First-principles data

Crystal; Space group; Method; Result
BaIn4LaPd2; Amm2, No. 38; r2SCAN; "Ba 5d partial density of states at the Fermi level per eV per Ba atom 0.45; La 5d partial density of states at the Fermi level per eV per La atom 1.03; La 4f partial density of states at the Fermi level per eV per La atom 0.093; Pd 4d partial density of states at the Fermi level per eV per Pd atom 0.14; In 5s partial density of states at the Fermi level per eV per In atom 0.081; In 5p partial density of states at the Fermi level per eV per In atom 0.47"
LaYAg4; Cmmm; r2SCAN; "La 5d partial density of states at the Fermi level per eV per La atom 0.84; La 4f partial density of states at the Fermi level per eV per La atom 0.087; Y 4d partial density of states at the Fermi level per eV per Y atom 0.71; Ag 4d partial density of states at the Fermi level per eV per Ag atom 0.028"
SrPdGe; P213; r2SCAN; "Sr 4d partial density of states at the Fermi level per eV per Sr atom 0.18; Pd 4d partial density of states at the Fermi level per eV per Pd atom 0.10; Ge 4s partial density of states at the Fermi level per eV per Ge atom 0.014; Ge 4p partial density of states at the Fermi level per eV per Ge atom 0.29"
MgScSn4; I4/mcm, No. 140; r2SCAN; "Sc 3d partial density of states at the Fermi level per eV per Sc atom 0.74; Sn 5s partial density of states at the Fermi level per eV per Sn atom 0.056; Sn 5p partial density of states at the Fermi level per eV per Sn atom 0.52"
NiFe(BO3)2; R-3; r2SCAN+U; "Ni 3d partial density of states at the Fermi level per eV per Ni atom 0.27; Fe 3d partial density of states at the Fermi level per eV per Fe atom 0.11; B 2p partial density of states at the Fermi level per eV per B atom 0.004; O 2p partial density of states at the Fermi level per eV per O atom 0.22"
Pd5SnTi6; Cmmm, No. 65; r2SCAN; "Ti 3d partial density of states at the Fermi level per eV per Ti atom 1.19; Pd 4d partial density of states at the Fermi level per eV per Pd atom 0.26; Sn 5s partial density of states at the Fermi level per eV per Sn atom 0.048; Sn 5p partial density of states at the Fermi level per eV per Sn atom 0.28"
Ir3LaP; I4mm, No. 107; r2SCAN; "La 5d partial density of states at the Fermi level per eV per La atom 0.17; La 4f partial density of states at the Fermi level per eV per La atom 0.059; Ir 5d partial density of states at the Fermi level per eV per Ir atom 0.58; P 3p partial density of states at the Fermi level per eV per P atom 0.16"
C6NbTa2U3; C2/m, No. 12; r2SCAN; "U 6d partial density of states at the Fermi level per eV per U atom 0.22; U 5f partial density of states at the Fermi level per eV per U atom 2.09; Ta 5d partial density of states at the Fermi level per eV per Ta atom 0.26; Nb 4d partial density of states at the Fermi level per eV per Nb atom 0.37; C 2p partial density of states at the Fermi level per eV per C atom 0.061"